First-principles data

| Compound | Space group | System | Functional | Remark | Theoretical bandgap energy [eV] |
|---|---|---|---|---|---|
| Hg₃Sb₂AsP₃ | P31m, no. 157 | - | HSE06+D3(BJ) | doubtful: it relaxed to a cell whose proportions differ from the given one's by over 8% | 0.00 |
| In₄GaAs₂P₃ | R3m, no. 160 | - | HISS | - | 1.10 |
| Nb₂RuAg | P4/mmm, no. 123 | same cell size and shape as Nb₂RuNi | MS-PBEl | - | 0.00 |
| Cu₄TiTeS₃ | Cm, no. 8 | - | DFT-HSE06 | - | 1.97 |